crystal & case & theory & smallest eigenvalue of the on-site force-constant matrix of V [eV/Å²] & on-site force constant of V along the intermediate principal axis [eV/Å²] & largest eigenvalue of the on-site force-constant matrix of V [eV/Å²] \\
\hline
monoclinic Ga2O3 & vanadium at the gallium position, octahedral Ga site, charge +2 & GGA-PBEsol & 23.0 & 25.2 & 32.5 \\